DFT results

formula, space group, method, average QTAIM charge of C [e], average QTAIM charge of H [e], average QTAIM charge of O [e], average QTAIM charge of N [e], average QTAIM charge of Br [e]
C10H13BrN2O4, P21, r2SCAN+rVV10, 0.26, 0.18, -0.85, -0.40, -0.73